DFT results

With DFT-PBEsol, we obtain for the zirconium iridium phosphide ZrIrP [P-62m] a volume of 15.2 A^3/atom. With rVV10, we obtain for Sb3AsO4F4 [P1] a Voigt–Reuss–Hill shear modulus of 9.83 GPa, a VRH Young's modulus of 25.36 GPa and a VRH Poisson's ratio of 0.290.